A Te_i center in tetragonal ordered Mg0.2Cd0.8Te (space group #119) was studied in r2SCAN+rVV10 with HSE06 band edges, where its (+2/+1) CTL above the VBM equals 0.07 eV, its (+2/+1) CTL below the CBM equals 1.79 eV, its (+1/0) CTL above the VBM equals 0.45 eV and its (+1/0) CTL below the CBM equals 1.41 eV.

A dilute Si solute in Nb3B4 (space group Immm) was studied in DFT-r2SCAN (remark: it replaces B; with a chemical potential of -0.75 eV for the replaced atom), where its heat of solution with respect to the pure elemental solute equals 1.00 eV.

Within DFT-HSE06, an Y_Zr center in monoclinic ordered Hf0.5Zr0.5O2 (space group #7) (long-range-ordered alloy) (remark: the host may rearrange around Y_Zr(+1)) is found to have a (+1/0) CTL above the VBM of 0.42 eV and a (+1/0) CTL below the CBM of 5.16 eV.

Within DFT-r2SCAN, a (100) slab of L12 Rh3Hf (terminated by HfRh over 2 Rh and, on the other side, terminated by 2 Rh over HfRh) is found to have a mean E_surf of 2.56 J m-2 and an average isotropic surface stress (positive = tensile) of 2.4 N/m.

Within DFT-r2SCAN, a (001) slab of triclinic gadolinium pyrosilicate (terminated by O over O and O, from the bulk band edges) is found to have an EA of 2.8 eV.

Within r2SCAN with HSE06 band edges, a V_Au center in monoclinic InAuS (space group #14) (optimal growth conditions for forming the defect) is found to have a defect formation energy at mid-gap of 1.30 eV.

Within DFT-r2SCAN, a (12-1) slab of monoclinic Y2Si2O7 (yttrium disilicate) (space group #11) (terminated by 2 O over 2 O and O) is found to have a surface energy γ of 1.1 J m-2.

A (010) slab of triclinic ordered Ge0.3125Si0.6875 (space group #1) (terminated by Ge over Si and Si and, on the other side, terminated by Ge over Si and Ge) was studied in DFT-r2SCAN, where its mean E_surf equals 1.49 J m-2 and its average isotropic surface stress (positive = tensile) equals 1.6 N/m.